Calculated properties

PbHfO$_3$ with the perovskite structure, stress-free R3c reference state, axes a$_{pc}$ ≤ b$_{pc}$ ≤ c$_{pc}$, monodomain at 0 K, fixed-strain boundary conditions; r2SCAN+rVV10 with PBEsol's Born charges and ε∞ (remark: not checked against measurements; the cell is polar, so this may be a frozen ferroelectric's response); lowest principal value of the static dielectric constant κ: 52.5; middle eigenvalue of the static dielectric tensor: 99.2; largest principal zero-frequency dielectric constant: 101
La/V co-substituted rutile TiO$_2$ (1 La and 1 V per 8 f.u., each replacing one Ti), lowest-energy configuration found, relaxed to zero stress, space group P1, ideal rutile axes with a ≤ b, single domain at 0 K and constant strain; PBEsol (remark: the same calculation in r2SCAN+rVV10 missed its lab check; the rutile cell is partly reconstructed; the cell is polar, so this may be a frozen ferroelectric's response; undoped rutile TiO2 comes out much too soft); lowest principal value of the static dielectric constant κ: 17.2; middle eigenvalue of the static dielectric tensor: 38.5; largest principal zero-frequency dielectric constant: 49.5
rutile TiO$_2$/SiO$_2$ (100) superlattice, P2/m, 5:1 cation planes per period, zero-stress geometry, ideal rutile frame, monodomain, fixed strain, 0 K; r2SCAN+rVV10 with PBEsol's Born charges and ε∞ (remark: this method missed its lab check; undoped rutile TiO2 comes out much too soft); lowest principal value of the static dielectric constant κ: 48.6; middle eigenvalue of the static dielectric tensor: 86.6; largest principal zero-frequency dielectric constant: 176
SrTiO$_3$–CaTiO$_3$ perovskite superlattice with (111) orientation, 1 and 3 cation planes in turn, stress-free, space group P21, pseudocubic axes a ≤ b ≤ c, single domain at 0 K and fixed strain; LDA (remark: the same calculation in r2SCAN+rVV10 missed its lab check; functionals disagree on how polar it is; the cell is polar, so this may be a frozen ferroelectric's response; omits the quantum motion that keeps real SrTiO3 non-polar); lowest principal value of the static dielectric constant κ: 190; middle eigenvalue of the static dielectric tensor: 193; largest principal zero-frequency dielectric constant: 212
LaScO$_3$ with the perovskite structure, (110)-oriented film under +2% biaxial strain, Pnma phase, pseudocubic axes with a ≤ b, single domain, constant strain, T = 0 K; PBEsol (remark: not checked against measurements); lowest principal value of the static dielectric constant κ: 30.0; middle eigenvalue of the static dielectric tensor: 32.8; largest principal zero-frequency dielectric constant: 37.5
rutile TiO2 with 1 Sn for Ti in 8 formula units, (001) film at 0% biaxial strain, space group C2/m, the ideal rutile cell's axes a ≤ b, single domain at 0 K and fixed strain; LDA (remark: the same calculation in r2SCAN+rVV10 missed its lab check; undoped rutile TiO2 comes out much too soft); lowest principal value of the static dielectric constant κ: 179; middle eigenvalue of the static dielectric tensor: 187; largest principal zero-frequency dielectric constant: 650
perovskite SrTiO3 with 2 N for O and 1 O vacancy in 4 formula units, lowest arrangement found, stress-free, space group P1, pseudocubic axes a ≤ b ≤ c, single domain at 0 K and fixed strain; LDA (remark: the same calculation in r2SCAN+rVV10 missed its lab check; the cell is polar, so this may be a frozen ferroelectric's response; omits the quantum motion that keeps real SrTiO3 non-polar); lowest principal value of the static dielectric constant κ: 51.0; middle eigenvalue of the static dielectric tensor: 56.0; largest principal zero-frequency dielectric constant: 65.0
Sr-site-substituted SrTiO$_3$ in the perovskite structure (1 Ba per 4 f.u.), (001) film clamped to the lattice of SrMoO3, space group Pmm2, pseudocubic axes a ≤ b, single domain at 0 K and fixed strain; r2SCAN+rVV10 with PBEsol's Born charges and ε∞ (remark: this method missed its lab check; for one orientation of the dopants; the cell is polar, so this may be a frozen ferroelectric's response; omits the quantum motion that keeps real SrTiO3 non-polar); lowest principal value of the static dielectric constant κ: 53.8; middle eigenvalue of the static dielectric tensor: 104; largest principal zero-frequency dielectric constant: 238
(111) MgO/BeO superlattice in the rock-salt structure, 2 and 1 cation planes in turn, stress-free, space group Pc, pseudocubic axes a ≤ b ≤ c, single domain at 0 K and fixed strain; LDA (remark: not checked against measurements; the rock-salt cell is probably only metastable; the rock-salt cell is far from its ideal form; functionals give different space groups; r2SCAN+rVV10 misses the rise in permittivity seen in real (Be,Mg)O films); lowest principal value of the static dielectric constant κ: 8.49; middle eigenvalue of the static dielectric tensor: 9.25; largest principal zero-frequency dielectric constant: 9.84
(Y, F) co-substituted perovskite SrTiO$_3$ (1 Y on Ti sites and 1 F on O sites per 8 formula units), most stable configuration found, fully relaxed, P1 symmetry, pseudocubic a ≤ b ≤ c, clamped single-domain values at 0 K; r2SCAN+rVV10 with PBEsol's Born charges and ε∞ (remark: this method missed its lab check; the cell is polar, so this may be a frozen ferroelectric's response; omits the quantum motion that keeps real SrTiO3 non-polar); lowest principal value of the static dielectric constant κ: 45.0; middle eigenvalue of the static dielectric tensor: 62.4; largest principal zero-frequency dielectric constant: 75.9
perovskite SrTiO3 with 4 Ba for Sr in 8 formula units, one quasi-random cell, stress-free, space group Cc, pseudocubic axes a ≤ b ≤ c, single domain at 0 K and fixed strain; PBEsol (remark: the same calculation in r2SCAN+rVV10 missed its lab check; functionals disagree over twofold along one direction; the cell is polar, so this may be a frozen ferroelectric's response; omits the quantum motion that keeps real SrTiO3 non-polar); lowest principal value of the static dielectric constant κ: 63.4; middle eigenvalue of the static dielectric tensor: 131; largest principal zero-frequency dielectric constant: 154
rutile TiO$_2$ codoped with 1 Al_Ti and 1 F_O per 8 f.u., most stable configuration found, (110)-oriented film, -2% in-plane biaxial strain, Cm symmetry, axes of the ideal rutile cell, a ≤ b, monodomain, fixed strain, 0 K; r2SCAN+rVV10 with PBEsol's Born charges and ε∞ (remark: this method missed its lab check; the cell is polar, so this may be a frozen ferroelectric's response; undoped rutile TiO2 comes out much too soft); lowest principal value of the static dielectric constant κ: 34.8; middle eigenvalue of the static dielectric tensor: 48.2; largest principal zero-frequency dielectric constant: 88.4
rutile TiO$_2$ codoped with 1 Al_Ti and 1 F_O per 8 f.u., coherent (110) epitaxy on MoO$_2$, most stable of the configurations tested, P1, ideal rutile setting with a ≤ b, single-domain state at 0 K, strain held fixed; r2SCAN+rVV10 with PBEsol's Born charges and ε∞ (remark: this method missed its lab check; the cell is polar, so this may be a frozen ferroelectric's response; undoped rutile TiO2 comes out much too soft); lowest principal value of the static dielectric constant κ: 38.7; middle eigenvalue of the static dielectric tensor: 46.8; largest principal zero-frequency dielectric constant: 67.4
CaZrO$_3$ with the perovskite structure, stress-free Pnma structure, pseudocubic axes a ≤ b ≤ c, single domain, 0 K, constant strain; LDA; lowest principal value of the static dielectric constant κ: 27.8; middle eigenvalue of the static dielectric tensor: 28.4; largest principal zero-frequency dielectric constant: 52.5
Ruddlesden-Popper Ba4Zr3O10, stress-free, space group Cmce, the ideal Ruddlesden-Popper cell's axes a ≤ b, single domain at 0 K and fixed strain; PBEsol (remark: its symmetry isn't settled); lowest principal value of the static dielectric constant κ: 30.0; middle eigenvalue of the static dielectric tensor: 48.1; largest principal zero-frequency dielectric constant: 57.4
Ruddlesden-Popper Sr3Hf2O7, (001) film at +2% biaxial strain, space group Cmc21, the ideal Ruddlesden-Popper cell's axes a ≤ b, single domain at 0 K and fixed strain; r2SCAN+rVV10 with PBEsol's Born charges and ε∞ (remark: not checked against measurements; the cell is polar, so this may be a frozen ferroelectric's response); lowest principal value of the static dielectric constant κ: 15.9; middle eigenvalue of the static dielectric tensor: 24.8; largest principal zero-frequency dielectric constant: 52.6